ordered Ta0.5Nb0.5Zn (P4/mmm, tetragonal) / PBEsol / basal-plane ρ_e-ph at 300 K 9.240 μΩ·cm / phonon-limited resistivity along the c axis at 300 K 37.77 μΩ·cm / dimensionless electron–phonon coupling λ_el-ph 0.393 / electron mean free path (EMFP) at 300 K 9.888 nm